- SiH$_2$OH* on Ru(0001): rev-vdW-DF2 (remark: this method missed its lab check; a bond is so stretched that an adsorbate may be little more than its pieces; some starts fell apart, so it may be short-lived) ΔE$_f$ (vs. H$_2$O(g), SiH$_4$(g), H$_2$(g)) -3.28 eV